GaZr2Si in Amm2 was studied in r2SCAN, where its average interband contribution to Im(ε) in the 800–2500 nm range equals 23.
NiIr2Cu in P4mm was studied in r2SCAN, where its average interband contribution to Im(ε) in the 800–2500 nm range equals 92.
Ga2ZnNi in Cmcm was studied in r2SCAN, where its average interband contribution to Im(ε) in the 800–2500 nm range equals 31.
Within r2SCAN, Sc5Ni4In in P4/mmm is found to have an average interband contribution to Im(ε) in the 800–2500 nm range of 18.